Simulation summary

transition-state theory on optB88-vdW//r2SCAN+rVV10 run on amorphous SiO2 with 4.1 OH per 100 Å² of surface, reaction Ru(tmm)(CO)3 → Ru(tmm)(CO)2* + CO (Ru(tmm)(CO)3 = tricarbonyl(trimethylenemethane)ruthenium) at a full inhibitor layer of (dimethylamino)trimethylsilane (bound by SiMe3(NMe2) + H* → SiC3H9* + C2H7N; 2.8 per nm²), less one molecule per cell,, 10 Pa gas pressure, 1.45 nm² cell (remark: not checked against measurements; one patch of a glass that a learned potential made; the slab has a lower form; with estimated vibrations) finished: E_a(from adsorbed state, 250 °C) in the Arrhenius rate law = 1.79 eV, log10 of the rate constant from the adsorbed state in s⁻¹ at 250 °C = -5.3, common logarithm of the rate coefficient for the reverse process (per second) at 250 °C = 8.6, k_B T² d ln k_des/dT for the gaseous product at 250 °C = 0.33 eV, log10 k in s⁻¹ for the product desorption step at 250 °C = 12.0, lg of the reactive collision probability at the surface at 250 °C = -15.8